First-principles data

M'-type YTaO4 | DFT (r2SCAN) | min. optical phonon freq. at Γ (imag. as negative) 119.6 cm^-1 | direction-averaged optical dielectric constant 4.299 | zero-frequency electronic refractive index (directional average) 2.073
TeSe2 in C2, +1.6% uniaxial strain along [010] | r2SCAN+D3(BJ) | min. optical phonon freq. at Γ (imag. as negative) 101.7 cm^-1
WPd2Ag in P4/mmm, -0.75% biaxial strain in the (001) plane | DFT-PBEsol | min. optical phonon freq. at Γ (imag. as negative) 92.55 cm^-1
W2CoNi in Pmm2, on the lattice of W2RuNi | SevenNet-l3i5 (machine-learned potential) | min. optical phonon freq. at Γ (imag. as negative) -53.82 cm^-1
H4PbNCl3 in R3, at 4 GPa | DFT (r2SCAN) | min. optical phonon freq. at Γ (imag. as negative) 62.31 cm^-1 | direction-averaged optical dielectric constant 3.547 | zero-frequency electronic refractive index (directional average) 1.883 | Δn (n_e − n_o) 0.093
CuAlCl4 in I-4 | DFT (r2SCAN) | min. optical phonon freq. at Γ (imag. as negative) 59.70 cm^-1 | directionally averaged lattice thermal conductivity κ_L at room temperature 0.598 W/(m·K) | phonon thermal conductivity perpendicular to the c-axis at room temperature 0.485 W/(m·K) | c-axis lattice thermal conductivity at room temperature 0.825 W/(m·K) | average lattice thermal conductivity of the isotopically pure crystal at room temperature 0.597 W/(m·K)
K2YO6I in Fm-3m, +2% biaxial strain in the (001) plane | hybrid DFT (HSE06) | min. optical phonon freq. at Γ (imag. as negative) 111.4 cm^-1
Zr2Se in P63/mmc, +1.5% biaxial strain in the (11-20) plane | DFT (LDA) | min. optical phonon freq. at Γ (imag. as negative) 78.26 cm^-1
AgCuTlInS4 in I-4 | DFT (r2SCAN) | min. optical phonon freq. at Γ (imag. as negative) 43.47 cm^-1
SrCaGe2Se4 in P2/m, +1.2% biaxial strain in the (001) plane | DFT (r2SCAN) | min. optical phonon freq. at Γ (imag. as negative) -66.54 cm^-1 | direction-averaged optical dielectric constant 9.244 | zero-frequency electronic refractive index (directional average) 3.041
MgLi2SiTe4 in I-42m, +1% uniaxial strain along [100] | DFT (r2SCAN) | min. optical phonon freq. at Γ (imag. as negative) 51.18 cm^-1 | direction-averaged optical dielectric constant 5.618 | zero-frequency electronic refractive index (directional average) 2.370
BaPb2MgO in P4/mmm | DFT (LDA) | min. optical phonon freq. at Γ (imag. as negative) -89.14 cm^-1
CuCdAlS3 in Cm, -2% biaxial strain in the (001) plane | hybrid DFT (HSE06) | min. optical phonon freq. at Γ (imag. as negative) 58.94 cm^-1
L12 Pt3Ni in Pm-3m | hybrid DFT (HSE06) (remark: doubtful) | min. optical phonon freq. at Γ (imag. as negative) 116.7 cm^-1
LiZn2GaO4 in I-42m | DFT-PBEsol | min. optical phonon freq. at Γ (imag. as negative) 148.1 cm^-1 | direction-averaged optical dielectric constant 4.000 | zero-frequency electronic refractive index (directional average) 2.000
Ti4In3 in P6/mmm | MACE-MPA-0 (machine-learned potential) | min. optical phonon freq. at Γ (imag. as negative) 48.48 cm^-1
Cu2Co2PtNi in P4/mmm, +1% biaxial strain in the (001) plane | EAM (force field) | min. optical phonon freq. at Γ (imag. as negative) 78.73 cm^-1
Lu3ScSe3O4 in Amm2 | SevenNet-l3i5 (machine-learned potential) | min. optical phonon freq. at Γ (imag. as negative) 14.74 cm^-1
C54 TiGe2, -1% biaxial strain in the (001) plane | PET-MAD-S 1.6 (machine-learned potential) | min. optical phonon freq. at Γ (imag. as negative) 81.20 cm^-1
LaRh2Li4 in I4/mmm | hybrid DFT (HSE06) | min. optical phonon freq. at Γ (imag. as negative) -50.77 cm^-1
Be4Zn2S3Se3 in P3m1 | DFT (r2SCAN) | min. optical phonon freq. at Γ (imag. as negative) 48.08 cm^-1
AgZnVO4 in I-4, +0.8% biaxial strain in the (100) plane | SevenNet-0 (machine-learned potential) | min. optical phonon freq. at Γ (imag. as negative) 51.15 cm^-1
Ag2Sc2SeSTe2 in P1, on the lattice of Ag2In2SeSTe2 | SevenNet-0 (machine-learned potential) | min. optical phonon freq. at Γ (imag. as negative) 28.18 cm^-1
MgZn4Te4S in I-4 | hybrid DFT (HSE06) | min. optical phonon freq. at Γ (imag. as negative) 64.12 cm^-1